Computed values

| formula | symmetry | functional | remark | ΔE_f [eV/atom] |
|---|---|---|---|---|
| Nb2VB4 | Immm | RPA@r²SCAN | - | -0.8 |
| rhombohedral InLaS2 | R-3m | r2SCAN | - | -1.6 |
| Li2Be2PSb | P4mm | PET-OMAD-S (machine-learned potential) | - | -0.4 |
| hexagonal AlHf4SiC2 | P-6m2 | HSE06 | doubtful: it includes the strain energy of another functional's geometry | -0.8 |
| orthorhombic Zr3NbN4 | Pmmm | PET-MAD-S 1.6 (machine-learned potential) | - | -1.8 |
| monoclinic Al2SrBa2AsP3 | Cm | HSE06 | - | -1.1 |
| Cs2GeCl2Br2 | I4/mmm | mBEEF | - | -1.6 |
| cubic WHfK2O6 | Fm-3m | HSE06 | - | -2.6 |
| Tl3InP2Bi2 | C2 | r²SCAN+rVV10+SOC | - | 0.1 |
| rhombohedral CdSrSSe | R3m | TM | - | -1.3 |
| monoclinic CrK2OCl5 | Cm | HSE06 | - | -1.5 |
| orthorhombic Al3GaP3Sb | Pmm2 | WC | - | -0.4 |
| GaGe5 | P-6m2 | r²SCAN+SOC | - | 0.5 |
| monoclinic Nb2Cd2S7 | C2/m | PBEsol | - | -0.6 |
| tetragonal Al3CuBa | I4mm | optPBE-vdW | - | -0.3 |
| tetragonal InAgAu2 | I-4m2 | HSE06 | doubtful: it includes the strain energy of another functional's geometry | -0.2 |